Computed values

CH3CH2I adsorbed on Ir(111) precovered with 1.9 (Cp) per nm² (1.61 nm² cell) was studied in r²SCAN+rVV10//rev-vdW-DF2 (remark: the same calculation in rev-vdW-DF2 missed its lab check on clean surfaces; the layer has a lower arrangement that the search missed; the clean surface's cell may differ in width), where its ΔΔE_ads vs. clean surface (positive = weaker binding) equals 0.29 eV. A surface Al atom (bonded to 3 N; 2.0 Å below the adsorbate-free surface's top heavy atom) beside intact adsorbed MoO2Cl2 on AlN (0001) face with adsorbed fluorine (F/top-layer Al atomic ratio = 0.75) (adsorbed at an areal density of 1.00/nm²) was studied in r²SCAN on r²SCAN+rVV10 geometries (remark: the slab has an unscreened polarization field; a bond of the surface opens), where its Al Bader charge (ground state) equals 2.37 e and its Q_Bader of Al (final state, incl. core-hole charge) equals 2.58 e. Within HISS, Nb on Hf's site next to Si on Hf's site in monoclinic HfO2 [P21/c] (net spin 1 μB at charge 0 and 2 μB at charge -1, in a metastable form at charge -1) (remark: such barriers missed their lab check, and real ones can be far lower) is found to have a classical thermal barrier for electron capture from the 1D configuration-coordinate model, starting charge state 0 of 0.00 eV and an electron capture barrier from Marcus theory (initial charge state 0) of 0.00 eV. I incorporated on the Se sublattice in wurtzite CdSe [P63mc] was studied in r²SCAN+rVV10 with HSE06 band edges + a hydrogenic model with r²SCAN's band mass (remark: spin-orbit coupling matters here, and is left out; this method missed its lab check), where its transition level ε(1+/0) measured from the VBM equals 1.57 eV and its transition level ε(1+/0) measured down from the CBM equals 0.02 eV. Within PBEsol at r²SCAN's lattice, Al on Ga's site next to a vacancy of Ga in InGaZnO4 [P2/m] (Ga and Zn ordered in rows, charge -3, C1 symmetry, local vibrational mode: the 2nd highest of 2 found about its light atoms, mostly of atoms other than the defect's Al) (remark: its lab check passed, but had no case like this; may lie within the host's longitudinal optical band) is found to have an ω_harm of 684 cm⁻¹. CNH2* dissociation into NH2* and C* on the Al/Co-terminated CoAl(110) surface was studied in harmonic transition-state theory on rev-vdW-DF2 (remark: this method missed its lab check on barriers), where its log10 of the site-normalized backward rate constant in s⁻¹ at unit coverages, 300 °C equals 2.5. Interstitial Ar in Cu2O [Pn-3m] (in the lowest form on its migration path) was studied in hybrid DFT (HSE06) (remark: depends on the cell's size; not checked against measurements), where its algebraically smallest eigenvalue of P_ij, the elastic dipole tensor, in the 0 charge state (positive if the crystal expands) equals 16.1 eV, its second-largest principal component of the elastic dipole tensor for charge state 0 (positive if the defect expands the lattice) equals 16.6 eV and its highest principal component of the elastic dipole tensor, P_max (charge state 0, positive for expansion of the host) equals 21.0 eV. Within r²SCAN on HSE06 geometries, Hg incorporated on the Al sublattice in α-Al2O3 (charge +1, spin 1, about C3 symmetry, nucleus: Al with 6 O at 1.83 to 2.03 Å, 2.82 Å from the atom with the most spin) (remark: the isotropic part lacks core polarization) is found to have an isotropic component of the aluminum-27 hyperfine interaction of -5.54 MHz and a ²⁷Al dipolar hyperfine coupling b (A_∥ = a_iso + 2b) of 0.24 MHz. Within transition-state theory on HSE06-D3(BJ)//r²SCAN+rVV10, the reaction AsH3(g) → AsH2* + H* (dissociative adsorption; AsH2 goes to the Ga atom and H to the As atom) at two bonded surface atoms (bare Ga and bare As) on unpassivated clean In0.5Ga0.5As(110) surface (cell cross-section 1.46 nm² parallel to the surface) (remark: r2SCAN+rVV10 missed its lab check on barriers; one random arrangement of the alloy) is found to have a log10(rate/s⁻¹) per free site from the gas at 1 Torr, 400 °C of -0.4, a log10(rate/s⁻¹) per free site from the gas at 1 Torr, 550 °C of 0.3, a log10(rate/s⁻¹) per free site from the gas at 1 Torr, 700 °C of 0.8, a common logarithm of the rate constant in s⁻¹ for the adsorbed reactant to cross the barrier at 400 °C of 4.3, a common logarithm of the rate constant in s⁻¹ for the adsorbed reactant to cross the barrier at 550 °C of 5.8 and a common logarithm of the rate constant in s⁻¹ for the adsorbed reactant to cross the barrier at 700 °C of 6.9. Within LAK + Landauer transport, the Σ57 (445)[1-10] symmetric tilt grain boundary in bcc W (remark: the same calculation in r2SCAN missed its lab check) is found to have a RA product of 1.83 fΩ m², an average electron reflection coefficient of 57.4 % and a Landauer conductance per unit area of 0.3128 ×10¹⁵ S/m². One H2O molecule in amorphous-phase As2Se3 (at rest in the lowest-energy site of one cell, centered 1.5 Å from the nearest atom of the pristine glass, shortest contact H–Se 2.37 Å) was studied in r²SCAN+rVV10 (remark: a learned potential made the glass), where its harmonic vibrational frequency of the guest's highest mode with the glass atoms frozen equals 3560 cm⁻¹, its guest harm. vib. freq. (2nd highest, glass fixed) equals 3500 cm⁻¹, its harmonic wavenumber ν̃ of the 3rd highest guest mode in a rigid glass matrix equals 1600 cm⁻¹, its 4th highest harmonic frequency of the guest (host atoms fixed) equals 480 cm⁻¹, its 5th highest harmonic frequency of the guest (host atoms fixed) equals 440 cm⁻¹ and its 6th highest harmonic frequency of the guest (host atoms fixed) equals 410 cm⁻¹. The band of the O-H stretch of weakly hydrogen-bonded OH bonded to Si (one mode per cell) at the reacting site before the step O-H* + (O)2Hf(C5H5)(NMe2)* → (O)3Hf(C5H5)* + HNMe2 (earlier: HfCp(NMe2)3 binds at O-H and loses NMe2 as HNMe2, then the grafted group loses NMe2 as HNMe2 to another O-H) on amorphous SiO2 with 4.1 OH per nm² (1.5 nm² cell) was studied in rev-vdW-DF2 (remark: not checked against measurements; one small patch, and a learned potential made the glass), where its IR intensity per cell with the field normal to the surface equals 0.4 km/mol. A surface Ga atom (bonded to 3 N, and to F of the adsorbate; 0.1 Å below the adsorbate-free surface's top heavy atom; Ga-N 1.83 to 1.93 Å, Ga-adsorbate F 2.04 Å) beside intact adsorbed SiF4 on bare GaN(10-10) (coverage 1.01 per nm²) was studied in PBEsol ΔSCF on r²SCAN+rVV10 geometries (remark: its lab check passed, but had no case like this; partly dissociated, with a bond stretched by over 18%; its calibration, in a metal, may not carry over), where its Ga 2p3/2 binding energy (referenced to the vacuum level of the adsorbate-free surface, calibrated to one measured line) equals 1122.04 eV. Within LAK on r²SCAN geometries, a Ga atom (bonded to 4 O; 3.41 Å from the defect) at an O vacancy holding one H (charge +1; as H on metal; the missing O was bonded to 3 In and 1 Ga; nearest metals Ga at 1.8 Å, In at 2.2 Å, In at 2.3 Å, In at 2.8 Å and Ga at 3.4 Å) in amorphous ternary oxide containing indium and gallium in a mole ratio of 3 to 1 (remark: such values missed their lab check; a learned potential made the glass) is found to have a ⁷¹Ga quadrupolar coupling constant C_Q of -12.5 MHz. a missing O atom with added F near the Al2O3-on-As-terminated-In0.5Ga0.5As(001) interface (1.8 Å into the amorphous Al2O3 from interface 1, the upper (001) face of In0.5Ga0.5As terminated in arsenic, against Al2O3) was studied in hybrid DFT (HSE06) (remark: one site in one model; the glass itself may hold the carrier; this method missed its lab check), where its thermodynamic charge transition level ε(+1/-1) referenced to the In0.5Ga0.5As valence band maximum equals 0.49 eV. C incorporated on the O sublattice paired with a H interstitial defect in monoclinic Ga2O3 (3-coordinate O site, mean O–Ga bond length 1.91 Å, spin-only moments 1 μB (charge 0) and 0 μB (charge -1)) was studied in HISS + one-dimensional multiphonon theory with HSE06 coupling (remark: one charge is never the lowest (negative U); the host also self-traps holes; from an extrapolated curve; other routes probably dominate; such values missed their lab check badly, and real capture can be far faster), where its hole-capture cross section of the -1 charge state at 300 K, direct multiphonon process equals 8.6e-22 cm². Within RPBE on r²SCAN geometries, one impact of a neutral 5 eV Cl atom on freestanding graphene (incident along the normal, aimed at a point 0.1 Å from the highest C atom, on a line that passes 0.10 Å from C at the top and 1.36 Å from C at the top, slab at 0 K, at the moment of the greatest force on the projectile) (remark: not checked against measurements; one trajectory, not a mean) is found to have a potential energy referenced to the undisturbed surface and a distant projectile of 3.35 eV. Within DFT (r2SCAN), a F interstitial defect in CW [P-6m2] (lowest-energy site, F coordinated by 3 W and 6 C, relative to gas-phase F2) (remark: not checked against measurements) is found to have a heat of solution without zero-point correction of 2.29 eV and a heat of solution with zero-point correction of 2.39 eV. F-43m BP with [Si_P] = 1.3×10²¹ cm⁻³ (3.12% of P sites) (periodic charge-neutral doping, pristine r2SCAN lattice constants, SOC not included) was studied in TASK on r²SCAN geometries (remark: not checked against measurements), where its valence band maximum relative to the Fermi level equals 0.381 eV and its Fermi level position below the conduction band minimum equals 1.768 eV. Within r²SCAN+rVV10//rev-vdW-DF2, an adlayer of HfCp on Hf/N-terminated HfN(100) (1.54 nm² of surface per periodic cell) (remark: not checked against measurements) is found to have an integral formation energy per adsorbate at 0.6 nm⁻², Hf(s)/CH4(g)/H2(g) references of 5.59 eV. The reaction Si2H6(g) → SiH3* + SiH3* (dissociative adsorption; SiH3 goes to the Ge atom and SiH3 to the Sn atom) at neighbouring atoms of two dimers in one row (bare Ge and bare Sn) on otherwise hydrogen-covered germanium (001)-(2×1) surface (cell cross-section 2.56 nm² parallel to the surface) was studied in rev-vdW-DF2//r²SCAN+rVV10 (remark: not checked against measurements), where its precursor-state adsorption energy before reaction (negative = bound) equals -0.40 eV and its energy of the product relative to the separated reactants equals -1.59 eV. An O atom (bonded to 3 Ga; 3.11 Å from the defect) at an O vacancy (charge 0; the missing O was bonded to 3 Ga; nearest metals Ga at 1.5 Å, Ga at 1.6 Å, Ga at 2.6 Å, Ga at 3.5 Å and Zn at 3.5 Å) in amorphous indium gallium zinc oxide with an atomic ratio of In:Ga:Zn = 1:4:1 was studied in DFT (r2SCAN) (remark: not checked against measurements; a learned potential made the glass; with the core hole its sign may differ), where its initial-state oxygen 1s core-electron binding energy minus its mean value in the film without defects equals -0.25 eV and its initial-state O 1s core-level binding energy shift relative to the same atom in the defect-free structure equals -0.19 eV. Within r²SCAN+rVV10, layered hexagonal (held flat) ZnO with Li on 16.7% of the cation sites and Ga on 16.7% of the cation sites (stress-free, one quasi-random Zn32Li8Ga8O48 cell) is found to have a Zn effective coordination number of 4.4, an average bond length of Zn of 2.016 Å, a Li effective coordination number of 4.3, an average bond length of Li of 2.028 Å, a Ga effective coordination number of 4.4 and an average bond length of Ga of 1.913 Å. In diffusion by exchange with a vacancy in C2SiTi3 [P63/mmc] (substitutional on the Si site, paired with V_Si) was studied in PBEsol on r²SCAN geometries (remark: the same calculation in r2SCAN missed its lab check; diffusion in real samples may be far faster), where its activation energy of diffusion with equilibrium vacancies, referenced to bulk Si equals 3.42 eV.